DFT results

Formula	Space group	System	Theory	Remark	Result
monoclinic InO4Ta	-	Ir atom occupying a Ta lattice site (IrTa), on 1 of 4 sublattice sites	HSE06	-	calculated maximum gap around the Fermi energy 1.739 eV; calculated gap between the highest occupied and lowest unoccupied levels 1.423 eV; cell spin magnetic moment 2 μ_B; maximum site-projected spin moment 1.158 μ_B
rhombohedral CaHfO3(11-20) slab	R-3	d_slab = 11.0 Å	r2SCAN	-	surface energy 1.4 J/m2
rhombohedral S6TeZn7	R3m	neutral S vacancy (VS) (site 6 of 6), 42-atom supercell, referenced to the pure elements	r2SCAN+D3(BJ)	-	E_form 4.1 eV
orthorhombic AlIn5P6	Pmm2	-	r2SCAN+D4	-	calculated maximum gap around the Fermi energy 1.365 eV; calculated gap between the highest occupied and lowest unoccupied levels 1.365 eV
BaCuGeSr	-	(11-20) thin film, film thickness ~9 Å, plane indexed on the ordered lattice	PBEsol	-	density of states within about 0.2 eV of the Fermi energy 0.750 states/eV per atom
rhombohedral Au3Bi3Sn(0001) slab	R-3	d_slab = 11.3 Å	PBEsol	doubtful	density of states within about 0.2 eV of the Fermi energy 0.508 states/eV per atom
tetragonal AgHfZr	P4/nmm	neutral O in an interstitial position (O(i)), 24-atom host supercell	PBEsol	-	density of states within about 0.4 eV of the Fermi energy 0.774 states/eV per atom
monoclinic MgO4SnZn2(010) slab	Cm	d_slab = 6.7 Å	LDA	-	calculated Eg 2.2 eV